{"compound": "Ba2HfO4", "space_group": "I4/mmm, No. 139", "system": "(001) slab", "method": "r2SCAN", "specific surface energy [J/m^2]": 0.59}
{"compound": "Au8N3Ti4", "space_group": "P-3m1, No. 164", "method": "r2SCAN", "average volume per atom [A^3/atom]": 14.3}
{"compound": "NaSr2Zn8Zr2", "space_group": "R3m, No. 160", "method": "PBEsol", "average volume per atom [A^3/atom]": 22.3}
{"compound": "B9Pt2Ti4", "space_group": "P3m1, No. 156", "method": "r2SCAN", "average volume per atom [A^3/atom]": 9.5}